DFT results

crystal  system  theory  remark  result
In-Zn-O in the amorphous phase (In:Zn at. ratio 1:5)  Zn atom (neighbours O at 1.94, 1.95 and 2.02 Å; H at 1.77 Å; nearest metal Zn at 2.70 Å; 1.77 Å from the defect) at an O vacancy holding one H (charge +1; as H on metal; the missing O was bonded to 4 Zn; nearest metals Zn at 1.9 Å, Zn at 1.9 Å, Zn at 2.1 Å, Zn at 2.6 Å and Zn at 3.2 Å)  DFT (r2SCAN)  such values missed their lab check; a learned potential made the glass  zinc-67 quadrupolar coupling C_Q 19.9 MHz; asymmetry parameter of the nuclear quadrupole interaction 0.06
amorphous Ga-Zn oxide (Ga:Zn = 1:5)  Zn atom (neighbours O at 1.88, 1.89 and 1.93 Å; nearest metal Zn at 2.64 Å; 2.19 Å from the defect) at an O vacancy (charge +2; the missing O was bonded to 1 Ga and 2 Zn; nearest metals Zn at 2.2 Å, Zn at 2.3 Å, Ga at 2.7 Å, Ga at 3.1 Å and Zn at 3.3 Å)  HSE06 on r2SCAN geometries  such values missed their lab check; a learned potential made the glass; includes a lasting rearrangement of the glass  zinc-67 quadrupolar coupling C_Q 53.6 MHz; asymmetry parameter of the nuclear quadrupole interaction 0.05
Ga-Zn-O in the amorphous phase (Ga:Zn at. ratio 1:2)  Zn atom (bonded to 4 O; 3.20 Å from the defect) at an O vacancy holding one H (charge +1; as H on metal; the missing O was bonded to 1 Ga and 3 Zn; nearest metals Ga at 1.9 Å, Zn at 2.0 Å, Zn at 2.5 Å, Zn at 2.6 Å and Zn at 3.5 Å)  LAK on r2SCAN geometries  such values missed their lab check; a learned potential made the glass  zinc-67 quadrupolar coupling C_Q -23.3 MHz